First-principles data

[GGA-PBEsol] Ti2C in R-3m, -1.5% biaxial strain in the (10-10) plane: lattice parameter a = 3.063 angstrom, cell parameter along the c axis = 14.08 angstrom, mass per unit volume = 4.748 g cm⁻³, ⟨dNN⟩ = 2.085 angstrom, shortest Ti–neighbor distance in the first coordination shell = 2.085 angstrom, first-shell Ti bond distance (max.) = 2.104 angstrom
[PW91] KNaNiF4 in I4mm, tetragonal, -1% uniaxial strain along [110]: net spin moment = 0.29 μB/atom
[PBE+D3(BJ)] Rb3Cl2Br in P-6m2, hexagonal (remark: doubtful): hole eff. mass (directional harmonic avg.) = 2.518 m_0
[Buckingham (force field)] brookite (TiO2), -1.5% uniaxial strain along [010], other dimensions held: strain energy per atom = 1.966 meV/atom, uniaxial stress (+ tensile, − compressive) = -4.002 GPa
[GGA-PBEsol] Ge3Si3N8 in Pm, monoclinic, +1% biaxial strain in the (010) plane: average electron effective mass = 0.37 m_0
[GGA-PBE] NbTa2O6 in P-3m1, trigonal: E_f = -2.30 eV/atom
[LDA] Ge2As2Te5 in P-3m1, trigonal, +1% uniaxial strain along [11-20]: strain energy per atom = 0.582 meV/atom, uniaxial stress (+ tensile, − compressive) = 0.800 GPa
[GGA-PBE] Sr4MoFe3O12 in P4/mmm, tetragonal: net spin moment = 0.52 μB/atom
[BLYP] MgZn4S5 in R3m, at 16 GPa: hole eff. mass (directional harmonic avg.) = 0.467 m_0
[GGA-PBE] Ag6ZnTl in P4/mmm: E_f = 0.04 eV/atom
[PET-OMAD-S (machine-learned potential)] PtCuOSe in R3m, rhombohedral: volume per atom = 13.9 Å3/atom
[r²SCAN] ZrAl in P4/mmm, -1.6% uniaxial strain along [001]: volume per atom = 19.1 Å3/atom
[PBEsol0] wurtzite AlN: calculated bandgap energy = 6.32 eV [experiment: band gap 6.2 eV (2H, direct)]
[GGA-PBE] Ce2Zn17 in R-3m, rhombohedral: E_f = -0.22 eV/atom
[GGA-PBEsol] Hf2SSe3 in P-3m1, trigonal, P-3m1 order with 25% unlike pairs (remark: doubtful: it includes the strain energy of another functional's geometry): energy relative to the P3m1 ordering = 0.051 meV/atom
[GGA-PBE] Ba2SrHf3O9 in Cmmm, orthorhombic: mass per unit volume = 7.925 g cm⁻³, ⟨dNN⟩ = 2.254 angstrom, lattice parameter a = 5.906 angstrom, b lattice parameter = 17.70 angstrom, cell parameter along the c axis = 4.175 angstrom, ⟨d⟩ from the Hf site to its 6 NNs = 2.087 angstrom
[PET-OMAD-S (machine-learned potential)] AsCuS2 in P3m1, trigonal: Hill-averaged shear modulus GH = 27.26 GPa, Hill-averaged Young's modulus = 74.29 GPa, elastic tensor component C11 = 126.2 GPa, elastic tensor component C12 = 69.40 GPa, elastic tensor component C13 = 67.48 GPa, elastic tensor component C33 = 151.4 GPa
[rSCAN] perovskite KZnF3 in Pm-3m, +2% uniaxial strain along [001], other dimensions held: average electron effective mass = 0.46 m_0
[LDA] SnSi7 in P2_1/m, monoclinic: lattice parameter a = 6.822 angstrom, b lattice parameter = 3.861 angstrom, cell parameter along the c axis = 13.07 angstrom, mass per unit volume = 3.089 g cm⁻³, ⟨dNN⟩ = 2.368 angstrom, angle β between the conventional lattice vectors a and c = 100.0 °
[HSE06] InS, sheet, +1.2% uniaxial strain along a shortest lattice vector: calculated bandgap energy = 2.79 eV
[rigid-ion Morse (force field)] Ti3SiO8 in R-3, rhombohedral: volume per atom = 9.4 Å3/atom
[r²SCAN] VOBr, 2D sheet, -0.75% biaxial strain in its plane: net spin moment = 0.67 μB/atom
[HSE06] PTaO4 in Cmmm, +3% uniaxial strain along [010]: calculated bandgap energy = 0.00 eV
[rev-vdW-DF2+U] CdZnSeO in I2_12_12_1, orthorhombic (remark: doubtful: the gap is so narrow that the bands may be crossed or inverted): calculated smallest valence-to-conduction band gap at the same k-point = 0.355 eV